First-principles data

antimony triselenide in Pnma, #62, sheet, 2 layers
functional: MACE-MPA-0+D3(BJ) (machine-learned potential)
cleavage energy: 0.50 J/m²

platinum disulfide in P-3m1, #164, sheet, 2 layers
functional: PBE+D3(BJ)
cleavage energy: 0.61 J/m²

6R-TaS2 in R3m, sheet, 2 layers
functional: PBE+D3(BJ)
cleavage energy: 0.66 J/m²

HfSnS2Se2 in Pm, #6, sheet, 2 layers
functional: PET-OMAD-S+D3(BJ) (machine-learned potential)
cleavage energy: 0.60 J/m²